Computed values

| Compound | Space group | Theory | Volume per atom [Å^3/atom] |
|---|---|---|---|
| tantalum molybdenum gallium carbide (Ta3MoGa2C2) | P3m1 | DFT-PBEsol | 13.8 |